With r²SCAN+rVV10 shifted to the HSE06 gap, we obtain for KYHgSe3 (Cmcm) a long-wavelength index of refraction of 2.48, a high-frequency dielectric constant ε_∞ of 6.13, an optical constant n at 589 nm of 2.72, a double refraction at long wavelengths of 0.180, a double refraction for 589 nm light of 0.235 and a photon energy hν at the 1 per micron onset of direct absorption of 2.31 eV.
With r²SCAN shifted to the HSE06 gap+SOC, we obtain for BiGeF5 (P1, triclinic) a long-wavelength index of refraction of 1.75, a high-frequency dielectric constant ε_∞ of 3.05, an optical constant n at 589 nm of 1.79, a double refraction at long wavelengths of 0.029, a double refraction for 589 nm light of 0.032 and an Abbe number V_d of 26.
With r²SCAN+rVV10 shifted to the HSE06 gap, we obtain for Tl2ThAs2O6 (C2/m, monoclinic) a long-wavelength index of refraction of 2.05, a high-frequency dielectric constant ε_∞ of 4.21, an optical constant n at 589 nm of 2.12, a double refraction at long wavelengths of 0.064, a double refraction for 589 nm light of 0.064 and an Abbe number V_d of 22.
With r²SCAN+rVV10 shifted to the HSE06 gap, we obtain for Sr2AcPaAs4 (P2/m, monoclinic) a long-wavelength index of refraction of 3.44, a high-frequency dielectric constant ε_∞ of 11.8, an optical constant n at 589 nm of 3.42, a double refraction at long wavelengths of 0.309, a double refraction for 589 nm light of 0.290 and a photon energy hν at the 1 per micron onset of direct absorption of 0.94 eV.
Calculations on RbC2N7O6 (P-1, triclinic) with r²SCAN shifted to the HSE06 gap yield a long-wavelength index of refraction of 1.69, a high-frequency dielectric constant ε_∞ of 2.87, an optical constant n at 589 nm of 1.73, a double refraction at long wavelengths of 0.135, a double refraction for 589 nm light of 0.149 and an Abbe number V_d of 27.
With r²SCAN+U shifted to the HSE06 gap, we obtain for SrFeCr2O8 (C2/m, monoclinic) a long-wavelength index of refraction of 2.27, a high-frequency dielectric constant ε_∞ of 5.16, an optical constant n at 589 nm of 1.77, a double refraction at long wavelengths of 0.234, a double refraction for 589 nm light of 0.801 and a photon energy hν at the 1 per micron onset of direct absorption of 1.47 eV.
Calculations on vanadium pentoxide (V2O5) (P1, triclinic) with r²SCAN+rVV10 shifted to the HSE06 gap yield a long-wavelength index of refraction of 2.21, a high-frequency dielectric constant ε_∞ of 4.90, an optical constant n at 589 nm of 2.32, a double refraction at long wavelengths of 0.443, a double refraction for 589 nm light of 0.512 and an Abbe number V_d of 16. When V2O5 (Pmmn) is measured, the refractive index is 2.42 and the electronic permittivity is 4.
Calculations on RbAgMnCl6 (C2) with r²SCAN+U+rVV10 shifted to the HSE06 gap yield a long-wavelength index of refraction of 1.96, a high-frequency dielectric constant ε_∞ of 3.85, an optical constant n at 589 nm of 1.91, a double refraction at long wavelengths of 0.509, a double refraction for 589 nm light of 0.645 and a photon energy hν at the 1 per micron onset of direct absorption of 1.68 eV.
With r²SCAN+rVV10 shifted to the HSE06 gap, we obtain for FrK2H3 (P-3m1) a long-wavelength index of refraction of 1.70, a high-frequency dielectric constant ε_∞ of 2.87, an optical constant n at 589 nm of 1.76, a double refraction at long wavelengths of 0.007, a double refraction for 589 nm light of 0.011 and an Abbe number V_d of 14.
With r²SCAN shifted to the HSE06 gap, we obtain for Pb4Zr3TiO12 (P1) a long-wavelength index of refraction of 2.34, a high-frequency dielectric constant ε_∞ of 5.46, an optical constant n at 589 nm of 2.42, a double refraction at long wavelengths of 0.049, a double refraction for 589 nm light of 0.059 and an Abbe number V_d of 22.
Calculations on Co2HAsO6 (P1) with r²SCAN+U shifted to the HSE06 gap yield a long-wavelength index of refraction of 2.26, a high-frequency dielectric constant ε_∞ of 5.10, an optical constant n at 589 nm of 2.46, a double refraction at long wavelengths of 0.196, a double refraction for 589 nm light of 0.340 and a photon energy hν at the 1 per micron onset of direct absorption of 2.58 eV.
With r²SCAN+U shifted to the HSE06 gap, we obtain for double perovskite Ca2CrTaO6 a long-wavelength index of refraction of 2.07, a high-frequency dielectric constant ε_∞ of 4.28, an optical constant n at 589 nm of 2.12, a double refraction at long wavelengths of 0.008, a double refraction for 589 nm light of 0.009 and an Abbe number V_d of 32.